Computed values

r2SCAN run on CoSnF6 (I4/m), spins ferromagnetic (remark: doubtful: the run may have ended in a false, metastable or unconverged electronic or spin state) finished: formation energy from the elements = -2.48 eV/atom
r2SCAN-L run on MoRh3Al2 (P4/mmm), +0.75% uniaxial strain along [001] finished: computed bandgap energy = 0.00 eV
r2SCAN run on ordered Sr2CaSn0.5Ge0.5Te4 (C2/m) (remark: doubtful) finished: conduction-band effective mass = 0.27 m_0
LDA run on Ca2Mg3Cu2 (C2/m) finished: D(E) averaged from about 0.2 eV below to about 0.2 eV above E_F = 0.498 states/eV per atom
LDA run on GaAlBAs3 (Cm) finished: V/N = 19.0 Å^3/atom
r2SCAN run on LaZrN2 (R-3m), +1.5% biaxial strain in the (0001) plane finished: (0001) out-of-plane strain = -1.074 %
GW (G0W0 from HSE06) run on CdPb4S5 (I4/mmm), +1% uniaxial strain along [100] finished: computed bandgap energy = 1.34 eV
mBJ run on Hf2N2Se (P63/mmc) finished: conduction-band effective mass = 0.45 m_0